Computed values

Task: estimate the HSE06-D3(BJ) on r2SCAN+rVV10 geometries result for a bilayer of GaSe-type GaInS2 (S-In-Ga-S from the bottom) on GaSe midway between AbbA BaaB and AbbA CbbC stacking (sites lettered from the bottom, anions in capitals, strained to a common lattice) (remark: not checked against measurements).
Answer: electrostatic potential step (vacuum above minus below) 370.5 mV

Q: What does r2SCAN+rVV10 give for a vacuum-separated ZrO2 (001) slab containing 6 cation planes and constructed from the antipolar orthorhombic structure (space group Pbca) (hkl for a 10.1 × 5.3 × 5.1 Å cell, adsorbate-free, 2 Zr → La substitution + 1 O vacancy per 53 Å² cell, La in cation layer 1 from the surface) (remark: not checked against measurements; the k-mesh can miss a band edge)?
A: The ionisation energy (face near the dopants) is 5.73 eV, the ionisation energy (far face) is 6.98 eV, the electron affinity (face near the dopants) is 2.13 eV, the electron affinity (far face) is 3.38 eV and the calculated band gap (counting any surface states) is 3.60 eV.

Task: estimate the r2SCAN+rVV10//rev-vdW-DF2 result for RuCl2(CO)3(ads) on Zn-precovered Ru(0001) with an Zn areal density of 15.7 × 10^14 cm⁻² (lateral cell area: 1.02 nm²) (remark: the same calculation in rev-vdW-DF2 missed its lab check on clean surfaces; it may split as it lands).
Answer: adsorption energy (negative if bound) -2.67 eV

Task: estimate the RPBE//rev-vdW-DF2 result for CH2OH* on PhEt-covered Mo(321) (1.2 PhEt nm⁻²) (1.67 nm² cell, PhEt: ethylbenzene) (remark: the same calculation in rev-vdW-DF2 missed its lab check on clean surfaces).
Answer: formation energy (against CH4(g), H2O(g) and H2(g)) 1.13 eV

Task: estimate the r2SCAN with half a core hole result for an O atom (neighbours In at 2.00 Å (which has 5 O), In at 2.04 Å (6 O), In at 2.19 Å (6 O)) in a-InGaO (In:Ga = 2:1) (defect-free, melt-quenched sample 8, broadened by 1 eV, energy scale aligned to the experimental peak of ZnO) (remark: not checked against measurements; a learned potential made the glass).
Answer: peak cross-section of the O K-edge absorption (1st of 5 peaks) 1.19 Mb, peak cross-section of the O K-edge absorption (2nd of 5 peaks) 0.78 Mb, peak cross-section of the O K-edge absorption (3rd of 5 peaks) 0.82 Mb, peak cross-section of the O K-edge absorption (4th of 5 peaks) 0.81 Mb and peak cross-section of the O K-edge absorption (5th of 5 peaks) 0.50 Mb

Task: estimate the r2SCAN on HSE06 geometries result for Mo on Ga's site in β-Ga2O3 (space group C2/m) (charge 0, spin 3/2, on the Ga site with 6 O at a mean 2.00 Å, about Cs symmetry, nucleus: Ga with 4 O at 1.82 to 1.86 Å, 3.4 Å from the atom with the most spin, mean of 2 alike).
Answer: quadrupole coupling eQVzz/h of ⁶⁹Ga 18.2 MHz and net spin on the atom (in its Voronoi cell) 0.005 electrons

Task: estimate the r2SCAN result for Mg substituting for Sc at the Σ5 (310)[001] symmetric tilt grain boundary in L1_2-Al3Sc (Sc substitutional site, 1.9 Å off the boundary plane, 1 solute/1.06 nm²) (remark: not checked against measurements).
Answer: segregation energy from a substitutional site in bulk Al3Sc (negative if bound) -0.52 eV

Task: estimate the optB86b-vdW on r2SCAN geometries result for Na migration by the vacancy mechanism in RhAl (space group Pm-3m) (on Rh's site, paired with a vacancy of Rh, rich limits set by the pure elements or spontaneous vacancies, ignoring other compounds) (remark: the same calculation in r2SCAN missed its lab check; an upper bound; diffusion in real samples may be far faster).
Answer: activation energy of diffusion with equilibrium vacancies (Rh-rich) 4.93 eV and activation energy of diffusion with equilibrium vacancies (Al-rich) 3.20 eV

Task: estimate the rev-vdW-DF2 result for CO2 adsorbed on Ir(211) with a precoverage of 7.3 CO nm⁻² (lateral cell area: 1.09 nm²) (remark: this method missed its lab check on clean surfaces; the layer rearranges into a lower form than its reference).
Answer: adsorption energy (negative if bound) -0.36 eV and change in adsorption energy from the clean surface (positive if weaker) 0.26 eV

Q: What does RPBE give for NbN (space group Fm-3m) (in uniaxial strain normal to (110), lateral lattice held) (remark: in r2SCAN the structure is unstable, or nearly so, even before it's strained)?
A: The true tensile stress (at 18% tensile strain) is 35.6 GPa, the true tensile stress (at 21% tensile strain) is 38.2 GPa, the true tensile stress (at 24% tensile strain) is 40.5 GPa, the true tensile stress (at 27% tensile strain) is 42.3 GPa, the true tensile stress (at 30% tensile strain) is 43.2 GPa and the true tensile stress (at 33% tensile strain) is 43.4 GPa.

Q: What does RPBE give for silicon diffusion along the Σ5 (310)[001] symmetric tilt grain boundary in fcc aluminum (remark: the same calculation in r2SCAN missed its lab check)?
A: The migration barrier of the pair of substitutional Si and a vacancy on Al sites (along [001]) is 0.40 eV, the migration barrier of the pair of substitutional Si and a vacancy on Al sites (along [1-30]) is 0.65 eV, the migration barrier of the Si interstitial or interstitialcy (along [001]) is 0.30 eV and the migration barrier of the Si interstitial or interstitialcy (along [1-30]) is 0.65 eV.

Q: What does r2SCAN+rVV10 give for the band of the O-H stretch of hydrogen-bonded OH bonded to two Hf (the lower in wavenumber of 2 such; one mode per cell) at the reacting site after the step O-H* + O-Hf(OH)3* → (O)2Hf(OH)2* + H2O (earlier: HfCl4 binds at O-H and loses Cl as HCl, then H2O replaces the grafted group's Cl with OH, releasing HCl (three times)) on hydroxylated monoclinic HfO2(-111), with 2.3 terminal OH and 2.3 bridging OH per nm² (1.3 nm² cell) (remark: the product may have lower forms)?
A: The mean length of the stretching bonds is 0.997 Å, the Cartesian force constant between the bond's two atoms (along the bond) is 34.2 eV/Å² and the hydrogen-bond length from H to O is 1.73 Å.

Q: What does LC-ωPBE-D3(BJ)/SMD//B3LYP-D4 give for Si(OH)3–CH3 + HF2⁻(aq) (Si–C cleavage, low-k SiCOH cluster model) (no extra explicit H2O, [etchant] = 1 M, associative mechanism) (remark: this method missed its lab check; B3LYP-D4 and ωB97M-V disagree, so the saddle may be misplaced; with so few waters the barrier may be far off)?
A: The Gibbs energy barrier at 25 °C (largest rise from the reactants or any minimum reached first) is 149.5 kJ/mol and the log10 of the Eyring rate per bond in s⁻¹ (25 °C, 1 mol/L of etchant) is -13.4.

Task: estimate the LDA result for orthorhombic antipolar HfO2 (space group No. 61, Pbca) containing aluminum on 9.38% and phosphorus on 9.38% of its cation sites (unstressed, disorder represented by a single Hf26Al3P3O64 quasirandom cell) (remark: not checked against measurements).
Answer: shortest edge of the pseudocubic cell 4.890 Å, middle edge of the pseudocubic cell 5.045 Å and longest edge of the pseudocubic cell 5.129 Å

Task: estimate the harmonic transition-state theory on optB88-vdW//rev-vdW-DF2 result for Zn(C2H5)(acac)* → Zn(C2H5)* + acac* on Pt(111) (acac: acetylacetonate) (remark: the same calculation in rev-vdW-DF2 missed its lab check on barriers).
Answer: log10 of the backward rate constant in s⁻¹ (300 °C, per site at unit coverages) 13.1 and log10 of the reaction probability per collision from the gas (300 °C) 0.0

Task: estimate the HSE06-D3(BJ)//r2SCAN+rVV10 result for the reaction Cu* + 2 Cl* + 2 CF3COOH(g) → Cu vacancy + Cu(CF3COO)2(g) + 2 HCl(g) at a top Cu atom (originally bonded to 4 Cl) on CuCl2(001) surface (A = 1.67 nm² per surface cell) (remark: r2SCAN+rVV10 missed its lab check on which materials etch; a lower magnetic state may exist; its electronic state is in doubt).
Answer: overall reaction energy per atom removed 3.95 eV

Task: estimate the B2GP-PLYP-D3(BJ)//ωB97X-D3(BJ) result for the gas-phase dissociative ionization e⁻ + VCp(OH) → VCp⁺ + OH + 2 e⁻ (remark: not checked against measurements).
Answer: thermochemical threshold energy at 0 K 11.06 eV

Q: What does transition-state theory on rev-vdW-DF2//r2SCAN+rVV10 give for the etch step (*Ge)2(*SiH)Ge• + SF4(g) → (*Ge)2(*SiH)GeF + SF3(g) (the dangling bond taking F from SF4) on (2×1)-reconstructed Si0.5Ge0.5(100) surface with each dimer atom terminated by one hydrogen atom (1.22 nm² slab model) (remark: r2SCAN+rVV10 missed its lab check on barriers; one random arrangement of the alloy; semilocal DFT tends to lower or remove radicals' barriers)?
A: The log10 of the rate of crossing the barrier in s⁻¹ (from the gas at 1 Torr, per free site, 25 °C) is 3.3, the log10 of the rate of crossing the barrier in s⁻¹ (from the gas at 1 Torr, per free site, 250 °C) is 2.7, the log10 of the rate of crossing the barrier in s⁻¹ (from the gas at 1 Torr, per free site, 600 °C) is 2.6, the log10 of the rate constant of crossing the barrier in s⁻¹ (from the adsorbed state, 25 °C) is 7.2, the log10 of the rate constant of crossing the barrier in s⁻¹ (from the adsorbed state, 250 °C) is 9.7 and the log10 of the rate constant of crossing the barrier in s⁻¹ (from the adsorbed state, 600 °C) is 11.0.

Q: What does DD-RSH-CAM give for Co on Sr's site in cubic SrTiO3 (space group Pm-3m) (remark: this method missed its lab check)?
A: The lowest stable charge is -1 e.

Task: estimate the r2SCAN result for cobalt incorporated on the lanthanum sublattice (Co_{La}) in hexagonal lanthanum sesquioxide (space group P-3m1, trigonal) (total spin moment of 3 μB in the -1 charge state and 2 μB in the -2 charge state, with a metastable structure in the -2 charge state) (remark: it has rearranged away from the named sites; the host also self-traps holes; such energies were too low in their lab check).
Answer: vertical emission energy if radiative (hole capture at charge -2) 1.75 eV

Q: What does r2SCAN give for a free-standing 1.13 nm thick (101) film of W2N (space group I41/amd) (18 atomic layers, both faces W-terminated and cut 0.94 Å above the next N/W layer, 300 K, current along [010]) (remark: not checked against measurements; magnetic here, unlike the bulk, perhaps spuriously; functionals differ widely on its moments)?
A: The ballistic conductance per width is 6.32 G₀/nm, the ballistic conductance per cross-sectional area is 0.433 ×10¹⁵ S/m², the ratio to the bulk's ballistic conductance per area is 0.493, the ratio to the bulk's conductivity (at the same constant relaxation time) is 0.309 and the share of the ballistic conductance in the majority spin channel is 47 %.

Q: What does DD-RSH-CAM give for germanium incorporated on the aluminum sublattice (Ge_{Al}) in ordered In0.25Al0.75P (space group P-43m, cubic) (alloy with an ordered atomic arrangement) (remark: a lower state may be missing; a charge may not be stable; a further charge may be stable; this method missed its lab check)?
A: The lowest stable charge is -1 e.

Task: estimate the HSE06 ΔSCF on r2SCAN+rVV10 geometries result for a C atom (bonded to 2 F and C; one of 2 alike) of intact adsorbed hexafluorobutadiene on bare, unpassivated (101) surface of the anatase polymorph of TiO2 (at a coverage of 0.86/nm²) (remark: its lab check passed, but had no case like this; at best metastable, as a reacted form is lower; less sure, as electrons probably drifted into a level that the hole pulls down).
Answer: core-level C 1s binding energy (from the vacuum level of the adsorbate-free surface, calibrated to one measured line) 296.08 eV

Task: estimate the LAK on r2SCAN geometries result for an O atom (bonded to 2 Ga and 1 Zn at 1.83 to 2.01 Å) in a-GaZnO (Ga:Zn = 1:5) (defect-free, melt-quenched sample 4) (remark: such values missed their lab check; a learned potential made the glass).
Answer: quadrupole coupling C_Q of ¹⁷O 4.63 MHz